## a free-standing (112) film of 8 cation layers cut from tetragonal (P42/nmc) ZrO2, indexed on a 3.6 × 3.6 × 5.2 Å cell, with 1 × (O replaced by 2 Cl) on each face per 37 Å² cell
LDA on r²SCAN+rVV10 geometries results
remark: not checked against measurements
E(parent bulk) − E(monoclinic P21/c bulk): 54.7 meV per cation

## free-standing HfO2 slab (parent phase: tetragonal P42/nmc, orientation: (100), cation layers: 8), indices referred to a 3.6 × 3.6 × 5.2 Å cell, in-plane lattice parameters optimized, as-cut areas used, clean surfaces
HSE06 on r²SCAN+rVV10 geometries results
remark: not checked against measurements
E(parent bulk) − E(monoclinic P21/c bulk): 154.7 meV per cation

## free-standing Hf0.5Zr0.5O2 slab (parent phase: tetragonal P42/nmc, orientation: (100), cation layers: 8), pristine surface, alternating planes of hafnium and zirconium, indexed using lattice parameters 3.6, 3.6 and 5.2 Å
r²SCAN+rVV10 results
remark: not checked against measurements
E(parent bulk) − E(monoclinic P21/c bulk): 94.5 meV per cation